Q: What does r2SCAN+U+rVV10 give for fluckite CaMn(HAsO4)2·2H2O?
A: The number of electrons in occupied 3d states per Mn atom is 5.2, the mean energy of the filled manganese 3d states measured from the valence band edge is -1.97 eV, the number of electrons in occupied 1s states per H atom is 0.3, the mean energy of the filled hydrogen 1s states measured from the valence band edge is -7.97 eV, the number of electrons in occupied 4s states per As atom is 0.5 and the mean energy of the filled arsenic 4s states measured from the valence band edge is -9.91 eV.

Q: What does DFT-HSE06 give for Br8CdFe2Tl (space group P1)?
A: The calculated min. direct gap is 1.75 eV and the calculated Eg^SOC is 1.75 eV.

Q: What does DFT-r2SCAN give for F8Li2PuY (space group I-4)?
A: The net magnetization is 0.4 μB per atom.

Q: What does r2SCAN shifted to the HSE06 gap give for SrCO3 (space group P21/m)?
A: The long-wavelength index of refraction is 1.62, the high-frequency dielectric constant is 2.63, the real part of the complex refractive index at 589 nm is 1.63, the optical anisotropy Δn in the long-wavelength limit is 0.174, the birefringence value (Δn) at λ = 589 nm is 0.182 and the Abbe number is 69.
As measured, SrCO3 (Pnma) has a refractive index of 1.61 (at 589 nm). As measured, SrCO3 (strontianite, Pnma) has a size of the birefringence of 0.148 (at 589 nm, gamma minus alpha).